{"formula": "Ca+Mo co-substituted HfO2 with the tetragonal P42/nmc structure (cation-site fractions: 6.25% Ca, 6.25% Mo)", "case": "0 GPa, Hf28Ca2Mo2O64 quasirandom supercell, single configuration", "xc": "DFT (LDA)", "remark": "not checked against measurements; the tetragonal cell is distorted, and is tetragonal only on average; the cell is held, and may deform if free", "tr(ε_∞)/3": 5.32}
{"formula": "ZrO2 (polar orthorhombic, No. 29) doped with Ba and Nb on 3.12% and 6.25% of the cation sites respectively", "case": "0 GPa, Zr29Nb2BaO64 quasirandom supercell, single configuration", "xc": "DFT (r2SCAN)", "remark": "not checked against measurements", "tr(ε_∞)/3": 5.11}